Computed values

## MgSc2MoO6 (R3), neutral molybdenum vacancy, 40-atom cell, from the pure elements
HSE06 hybrid DFT results
remark: doubtful: it includes the strain energy of another functional's geometry
defect formation energy: 2.71 eV

## Hf4Zr3C7 (R-3m), neutral zirconium-on-hafnium antisite defect (site 1 of 2), 42-atom cell, from the pure elements
SevenNet-0 (machine-learned potential) results
defect formation energy: 0.29 eV

## SrAuBi (P63/mmc), neutral strontium vacancy, 24-atom cell, from the pure elements
PBEsol+D3 results
remark: doubtful: it includes the strain energy of another functional's geometry
defect formation energy: 3.90 eV

## Sc2HfPd3Ge3 (Amm2), neutral germanium vacancy (next to 2 Hf, 3 Pd and 4 Sc), 36-atom cell, from the pure elements
BLYP results
remark: doubtful: it includes the strain energy of another functional's geometry
defect formation energy: 1.91 eV

## WMn2Si (P4/mmm), neutral manganese-on-silicon antisite defect, 32-atom cell, from the pure elements
DFT (PBEsol) results
defect formation energy: 1.00 eV

## Pt3Ni2CuAl6 (Cmmm), neutral Al-on-Ni antisite, 24-atom cell, from the pure elements
DFT (PBEsol) results
defect formation energy: 1.44 eV

## Sr2LaMn2O7 (I4mm), neutral oxygen vacancy (site 2 of 5), 48-atom cell, from the pure elements
WC results
remark: doubtful: it includes the strain energy of another functional's geometry
defect formation energy: 3.61 eV

## In3Ga4AlSb8 (Cm), neutral Al-on-Sb antisite (site 7 of 8), 48-atom cell, from the pure elements
BEEF-vdW results
remark: doubtful: it includes the strain energy of another functional's geometry
defect formation energy: 1.44 eV

## Ag5Al7 (Pm), neutral silver vacancy (site 3 of 4), 24-atom cell, Al-rich
MS-B86bl results
remark: doubtful: it includes the strain energy of another functional's geometry
defect formation energy: 0.56 eV

## VSiSb (P4/nmm), neutral nitrogen interstitial, 24-atom cell, from the pure elements
MS0 results
remark: doubtful: it includes the strain energy of another functional's geometry
defect formation energy: 2.06 eV

## SrRuIrO6 (P312), neutral fluorine interstitial, 27-atom cell, from the pure elements
r2SCAN+D3(BJ) results
remark: doubtful
defect formation energy: -0.67 eV

## Cd6HgSe7 (R3m), neutral cadmium vacancy (site 1 of 6), 42-atom cell, from the pure elements
r2SCAN meta-GGA results
defect formation energy: 3.67 eV